| Compound | Symmetry | Functional | Remark | Formation energy [eV/atom] |
|---|---|---|---|---|
| TaWS4 | Pmma | HSE06+D3(BJ) | - | -1.13 |
| C15 LaCo2 | Fd-3m | MACE-MPA-0 (machine-learned potential) | - | -0.05 |
| orthorhombic Al6Co4Cu4IrPt | Fmm2 | PBEsol | - | -0.37 |
| hexagonal AlMgZr | P-62m | r2SCAN | - | -0.25 |
| Sn6Te3SeS4 | P1 | r2SCAN | doubtful: it includes the strain energy of another functional's geometry | -0.32 |
| rhombohedral H2HfTe | R3m | LAK | doubtful: it includes the strain energy of another functional's geometry | -0.50 |
| FeAu5 | C2/m | PBEsol | - | 0.09 |
| orthorhombic Ba2O5W | Pnma | optB88-vdW | doubtful: it includes the strain energy of another functional's geometry | -3.14 |
| tetragonal Sb5Sc4Ti | I4/mmm | vdW-DF2 | doubtful: it includes the strain energy of another functional's geometry | -0.69 |
| orthorhombic Si6Ta2Ti | C222 | r2SCAN | - | -0.49 |
| tetragonal SeTeZn2 | I-42d | PET-OMat-S (machine-learned potential) | - | -0.58 |
| tetragonal AlPt8 | I4/mmm | r2SCAN | - | -0.34 |
| monoclinic BrInS2Sn | P2_1/m | LDA | doubtful: it includes the strain energy of another functional's geometry | -0.71 |
| TaTi2NbAl4 | I4/mmm | PBEsol | - | -0.33 |
| trigonal AlB3N6Sc2 | P31m | RPA@r2SCAN | doubtful: it includes the strain energy of another functional's geometry | -0.80 |
| Sn2Ge2SeS5 | P21 | r2SCAN+rVV10 | - | -0.48 |
| rhombohedral BCaGaO6Sn | R3 | PBEsol | - | -2.17 |
| rhombohedral AsClSr2 | R-3m | HSE06 | doubtful: it includes the strain energy of another functional's geometry | -1.83 |
| monoclinic S3Se2TeZr3 | Cm | MACE-MPA-0 (machine-learned potential) | doubtful: it includes the strain energy of another functional's geometry | -1.34 |
| Co2Ge3Si | Aem2 | PET-OMat-S (machine-learned potential) | - | -0.20 |
| Ir2O2F3 | C2/c | BEEF-vdW | doubtful: it includes the strain energy of another functional's geometry | -1.10 |
| tetragonal CHfN2Zr2 | I4/mmm | MS-B86bl | doubtful: it includes the strain energy of another functional's geometry | -1.48 |
| rhombohedral AgBiSn | R-3m | r2SCAN+SOC | doubtful: it includes the strain energy of another functional's geometry | 0.10 |
| cubic AlC2SnTi6 | Fm-3m | RPA@r2SCAN | - | -0.63 |
| orthorhombic Ge6Mo5Si6W | Amm2 | HSE06 | doubtful: it includes the strain energy of another functional's geometry | -0.31 |
| hexagonal CuInLu | P-62m | BEEF-vdW | doubtful: it includes the strain energy of another functional's geometry | -0.33 |
| Ru5Co7 | P3m1 | MACE-MPA-0 (machine-learned potential) | - | 0.11 |
| orthorhombic Nb4SSe | Imma | MS-PBEl | doubtful: it includes the strain energy of another functional's geometry | -0.56 |
| rhombohedral CdInSSb | R3m | r2SCAN | - | -0.47 |
| tetragonal FrLiPo2Zn | I-4m2 | r2SCAN+D3(BJ)-ATM | doubtful: it includes the strain energy of another functional's geometry | -0.84 |
| LaAu2In | P63/mmc | PBEsol | - | -0.70 |
| trigonal Al2Mg2S3Te2 | P-3m1 | SCAN+rVV10 | - | -1.17 |